First-principles data

| Compound | Space group | Theory | Result |
|---|---|---|---|
| orthorhombic La5Si2Bi2 | #64 | r²SCAN+rVV10 | mean Bader basin volume (La) 25.6 Å³; mean Bader basin volume (Si) 31.5 Å³; mean Bader basin volume (Bi) 43.6 Å³ |
| cubic CaYMgIn | #216 | DFT-r2SCAN | mean Bader basin volume (Ca) 15.5 Å³; mean Bader basin volume (Y) 22.0 Å³; mean Bader basin volume (Mg) 26.0 Å³; mean Bader basin volume (In) 46.9 Å³ |
| orthorhombic La2Au4Al3 | #64 | DFT-r2SCAN | mean Bader basin volume (La) 21.4 Å³; mean Bader basin volume (Au) 28.5 Å³; mean Bader basin volume (Al) 10.2 Å³ |
| monoclinic ZnBeSe2 | #8 | DFT-r2SCAN | mean Bader basin volume (Zn) 14.0 Å³; mean Bader basin volume (Be) 2.5 Å³; mean Bader basin volume (Se) 31.6 Å³ |
| cubic Co2Zn3Si | #227 | DFT-r2SCAN | mean Bader basin volume (Co) 12.0 Å³; mean Bader basin volume (Zn) 12.8 Å³; mean Bader basin volume (Si) 11.1 Å³ |
| orthorhombic Sr9Cr5O18 | #36 | r²SCAN+U | mean Bader basin volume (Sr) 16.3 Å³; mean Bader basin volume (Cr) 7.6 Å³; mean Bader basin volume (O) 14.1 Å³ |
| monoclinic C14H17NO3 | #9 | r²SCAN+rVV10 | mean Bader basin volume (C) 9.5 Å³; mean Bader basin volume (H) 5.9 Å³; mean Bader basin volume (O) 17.3 Å³; mean Bader basin volume (N) 13.6 Å³ |
| monoclinic Na2ZnSbH | #11 | DFT-r2SCAN | mean Bader basin volume (Na) 10.7 Å³; mean Bader basin volume (Zn) 20.9 Å³; mean Bader basin volume (Sb) 52.4 Å³; mean Bader basin volume (H) 16.2 Å³ |
| AgGa3 | Pm-3m | DFT-r2SCAN | mean Bader basin volume (Ag) 18.8 Å³; mean Bader basin volume (Ga) 17.3 Å³ |
| BaAu2Sn2 | I4/mmm | DFT-r2SCAN | mean Bader basin volume (Ba) 27.2 Å³; mean Bader basin volume (Au) 28.1 Å³; mean Bader basin volume (Sn) 24.5 Å³ |
| tetragonal La2AuGa7 | #99 | DFT-r2SCAN | mean Bader basin volume (La) 23.1 Å³; mean Bader basin volume (Au) 25.7 Å³; mean Bader basin volume (Ga) 19.0 Å³ |
| monoclinic ScCoAs | #11 | DFT-r2SCAN | mean Bader basin volume (Sc) 10.6 Å³; mean Bader basin volume (Co) 13.7 Å³; mean Bader basin volume (As) 20.9 Å³ |
| monoclinic CoTiV4O12 | #5 | r²SCAN+U | mean Bader basin volume (Co) 10.1 Å³; mean Bader basin volume (Ti) 6.8 Å³; mean Bader basin volume (V) 7.7 Å³; mean Bader basin volume (O) 15.8 Å³ |
| orthorhombic IrGe2 | #64 | DFT-r2SCAN | mean Bader basin volume (Ir) 19.6 Å³; mean Bader basin volume (Ge) 14.8 Å³ |
| hexagonal YCu2Ga | #194 | DFT-r2SCAN | mean Bader basin volume (Y) 15.3 Å³; mean Bader basin volume (Cu) 17.1 Å³; mean Bader basin volume (Ga) 18.7 Å³ |
| orthorhombic Ba2YFeO5 | #36 | r²SCAN+U | mean Bader basin volume (Ba) 23.4 Å³; mean Bader basin volume (Y) 12.8 Å³; mean Bader basin volume (Fe) 9.8 Å³; mean Bader basin volume (O) 16.0 Å³ |
| tetragonal Ca2Pd4GaGe3 | #115 | DFT-r2SCAN | mean Bader basin volume (Ca) 13.9 Å³; mean Bader basin volume (Pd) 21.6 Å³; mean Bader basin volume (Ga) 16.3 Å³; mean Bader basin volume (Ge) 18.8 Å³ |
| monoclinic Sr3Ac2N4 | #12 | DFT-r2SCAN | mean Bader basin volume (Sr) 19.3 Å³; mean Bader basin volume (Ac) 30.7 Å³; mean Bader basin volume (N) 20.5 Å³ |
| cubic LaMgAuIn | #216 | DFT-r2SCAN | mean Bader basin volume (La) 22.4 Å³; mean Bader basin volume (Mg) 8.1 Å³; mean Bader basin volume (Au) 34.0 Å³; mean Bader basin volume (In) 33.7 Å³ |
| rhombohedral RaFeO3 | #160 | r²SCAN+U | mean Bader basin volume (Ra) 24.4 Å³; mean Bader basin volume (Fe) 7.1 Å³; mean Bader basin volume (O) 12.6 Å³ |
| vaterite CaCO3 | C2/c | DFT-r2SCAN | mean Bader basin volume (Ca) 12.0 Å³; mean Bader basin volume (C) 3.0 Å³; mean Bader basin volume (O) 15.8 Å³ |
| rhombohedral Sc7GaI12 | #148 | r²SCAN+rVV10 | mean Bader basin volume (Sc) 12.7 Å³; mean Bader basin volume (Ga) 32.5 Å³; mean Bader basin volume (I) 43.6 Å³ |
| monoclinic Pd4PtAg3 | #12 | DFT-r2SCAN | mean Bader basin volume (Pd) 15.8 Å³; mean Bader basin volume (Pt) 18.0 Å³; mean Bader basin volume (Ag) 15.0 Å³ |
| 2H-LiNbSe2 | #194 | DFT-r2SCAN | mean Bader basin volume (Li) 3.6 Å³; mean Bader basin volume (Nb) 14.9 Å³; mean Bader basin volume (Se) 27.2 Å³ |
| hexagonal Ni6Sn2Si | #189 | DFT-r2SCAN | mean Bader basin volume (Ni) 12.4 Å³; mean Bader basin volume (Sn) 17.3 Å³; mean Bader basin volume (Si) 9.6 Å³ |
| LaMgIr2Ge2 | P-3m1 | DFT-r2SCAN | mean Bader basin volume (La) 21.7 Å³; mean Bader basin volume (Mg) 5.3 Å³; mean Bader basin volume (Ir) 25.9 Å³; mean Bader basin volume (Ge) 17.7 Å³ |
| orthorhombic TlAlVF6 | #74 | r²SCAN+U | mean Bader basin volume (Tl) 32.3 Å³; mean Bader basin volume (Al) 3.0 Å³; mean Bader basin volume (V) 10.3 Å³; mean Bader basin volume (F) 13.8 Å³ |
| La2C2F | C2/c | DFT-r2SCAN | mean Bader basin volume (La) 23.5 Å³; mean Bader basin volume (C) 16.3 Å³; mean Bader basin volume (F) 16.5 Å³ |
| triclinic C10H20O7 | #2 | r²SCAN+rVV10 | mean Bader basin volume (C) 6.7 Å³; mean Bader basin volume (H) 4.6 Å³; mean Bader basin volume (O) 15.4 Å³ |
| hexagonal Ba2PdAl3 | #194 | DFT-r2SCAN | mean Bader basin volume (Ba) 27.3 Å³; mean Bader basin volume (Pd) 29.9 Å³; mean Bader basin volume (Al) 22.9 Å³ |
| tetragonal Pd2OF2 | #141 | DFT-r2SCAN | mean Bader basin volume (Pd) 20.1 Å³; mean Bader basin volume (O) 9.7 Å³; mean Bader basin volume (F) 16.1 Å³ |
| tetragonal Cs3Te22 | #87 | r²SCAN+rVV10 | mean Bader basin volume (Cs) 38.2 Å³; mean Bader basin volume (Te) 37.3 Å³ |